Calculated properties

According to AM05, CuAlO2 in P3m1 has a ⟨vF⟩ of 1.129 10⁵ m/s.

According to AM05, Ag3 Sb1 in #187 (remark: doubtful) has a ⟨vF⟩ of 9.859 10⁵ m/s.

At the revPBE level, Mn2 Sn1 W1 in #225 shows a ⟨vF⟩ of 2.785 10⁵ m/s.

At the DFT (PBE) level, TiS in P-6m2 (+2% uniaxial strain along [0001], other dimensions held) shows a ⟨vF⟩ of 2.157 10⁵ m/s, a strain-induced change in total energy of 4.832 meV/atom and an applied uniaxial stress (σ > 0 for tension) of 6.097 GPa.

According to RPBE, As1 F1 Hg2 in #160 (remark: doubtful) has a ⟨vF⟩ of 4.431 10⁵ m/s.

At the DFT (LDA) level, Al1 Ge2 V1 in #160 (P = 5 GPa) shows a ⟨vF⟩ of 2.316 10⁵ m/s.

According to WC, hcp Co in P63/mmc (remark: doubtful) has a ⟨vF⟩ of 3.559 10⁵ m/s.

At the DFT (PBEsol) level, Mn1 Te1 in #194 (under biaxial strain of +1.5% in the (11-20) plane) shows a ⟨vF⟩ of 3.278 10⁵ m/s, a maximum spin magnetic moment on a single atom of 3.808 Bohr magnetons, a strain-induced change in total energy of 2.013 meV/atom and an average in-plane stress (σxx + σyy)/2 (tensile > 0) of 1.161 GPa. Experiment gives unstrained Mn1 Te1 (NiAs type, P63/mmc) an ordered moment of 5 μB (for Mn).

At the r2SCAN+SOC level, ordered Hf0.5Zr0.5N in #187 (remark: doubtful) shows a ⟨vF⟩ of 4.674 10⁵ m/s.

At the PBE+rVV10L level, Hf1 Mn1 Os1 V1 in #216 shows a ⟨vF⟩ of 3.791 10⁵ m/s.

At the DFT (r2SCAN) level, Ag in #229 shows a ⟨vF⟩ of 14.35 10⁵ m/s, an elastic stiffness c11 of 93.65 GPa, an elastic stiffness c12 of 102.9 GPa and an elastic stiffness c44 of 55.21 GPa.

According to DFT (PBE), Ce1 O1 in #225 has a ⟨vF⟩ of 1.316 10⁵ m/s.

According to DFT (r2SCAN), ordered Hf0.5Ti0.5N in #187 (applied [11-20]–[1-100] shear of +1.5%) (remark: doubtful) has a ⟨vF⟩ of 4.203 10⁵ m/s.

According to r2SCAN+rVV10, NaSb in P63/mmc (started as wurtzite) (remark: doubtful) has a ⟨vF⟩ of 3.611 10⁵ m/s.

According to DFT (r2SCAN), H2 K1 La1 in #164 has a ⟨vF⟩ of 2.816 10⁵ m/s.

At the DFT (PBEsol) level, NaTiNBr in R3m shows a ⟨vF⟩ of 1.606 10⁵ m/s and a maximum spin magnetic moment on a single atom of 0.654 Bohr magnetons.

At the RPBE+SOC level, Hf1 N2 Nb1 in #123 (remark: doubtful) shows a ⟨vF⟩ of 8.371 10⁵ m/s.

At the LAK level, Au1 Sb1 Se1 Te1 in #160 (remark: doubtful) shows a ⟨vF⟩ of 9.048 10⁵ m/s.

At the revPBE level, Pb1 Si1 in #194 (remark: doubtful) shows a ⟨vF⟩ of 9.961 10⁵ m/s.

At the DFT (PBEsol) level, L10 NiFe in P4/mmm (remark: doubtful) shows a ⟨vF⟩ of 4.483 10⁵ m/s.

At the DFT (LDA) level, InBi in P4/nmm (remark: doubtful) shows a ⟨vF⟩ of 6.422 10⁵ m/s.

According to DFT (PBE), N2 V1 Zr1 in #187 (remark: doubtful) has a ⟨vF⟩ of 2.954 10⁵ m/s.

According to DFT (LDA), B2 TiCu has a ⟨vF⟩ of 2.410 10⁵ m/s and a maximum spin magnetic moment on a single atom of 0.481 Bohr magnetons.

At the DFT (PBE) level, Au1 Ga1 Se2 in #156 (P = 2 GPa) (remark: doubtful) shows a ⟨vF⟩ of 2.967 10⁵ m/s.